Calculated properties

LaNiGa2Al4 (P4/mmm) by DFT (r2SCAN) => average interband contribution to Im(ε) in the 800–2500 nm range 32
Pt2AgB2 (I4/mmm) by DFT (r2SCAN) => average interband contribution to Im(ε) in the 800–2500 nm range 6.8